{"compound": "LuNiIrB2", "space_group": "I-4m2", "method": "r2SCAN", "transport spin polarisation P_t (negative for minority spin) [%]": 0.0, "minimum plasma frequency over all directions [eV]": 4.90, "max. eigenvalue of the ω_p tensor [eV]": 6.52, "ρλ [10⁻¹⁶ Ω m²]": 11.2, "(ρλ)_min (best transport axis) [10⁻¹⁶ Ω m²]": 7.9, "(ρλ)_max (worst axis) [10⁻¹⁶ Ω m²]": 14.2}
{"compound": "Li2Sc3O5", "space_group": "C2/m", "method": "r2SCAN", "transport spin polarisation P_t (negative for minority spin) [%]": 0.0}